{"formula": "bare Co(0001) surface", "case": "surface Co atom (bonded to H and 9 Co, and to C of the adsorbate; level with the adsorbate-free surface's top heavy atom) beside the adsorbed product of the step NMe2* → MeN=CH2* + H* (earlier: NMe2 is adsorbed alone), adsorbed at an areal density of 1.19/nm²", "xc": "r²SCAN on r²SCAN+rVV10 geometries", "remark": "the product may have lower forms", "Q_Bader of Co (ground state) [e]": 0.06, "net Bader charge of the core-ionized cobalt atom, core-hole charge included [e]": -0.04, "local spin moment ms(Co) in the ground state [Bohr magnetons]": 1.68, "local spin magnetic moment on Co in the core-hole state [Bohr magnetons]": 0.45}